DFT results

Q: What does DFT (r2SCAN) give for PbAs2O6 in C2/c, #15?
A: The shear modulus is 17 GPa and the Young's modulus is 45 GPa.

Task: estimate the DFT (r2SCAN) result for Cu2S3 in P3m1.
Answer: bulk modulus 88 GPa

Task: estimate the DFT (r2SCAN) result for La3Ti20N30 in P2/m, #10.
Answer: density 4.54 g/cm³, energy above competing phases 48 meV/atom, cohesive energy 6.34 eV/atom and states at Fermi level 0.20 per eV per atom

Q: What does DFT (r2SCAN) give for Co2Ni3 in P4_132, #213?
A: The energy of formation is 0.06 eV/atom.

Q: What does DFT (r2SCAN) give for GdSn22SbO48 in Cmm2, #35?
A: The lowest optical vibration at Γ is 45 cm⁻¹.

Task: estimate the r2SCAN+rVV10 result for Sc6RuTe2 in P-62m.
Answer: energy of formation -0.80 eV/atom

Task: estimate the r2SCAN+rVV10 result for Ac4O5S in P-3m1.
Answer: volume 19.9 Å³/atom

Task: estimate the DFT (r2SCAN) result for the (112) surface of Mo2NiPt in Pmma, #51 (spin-restricted).
Answer: work function 4.76 eV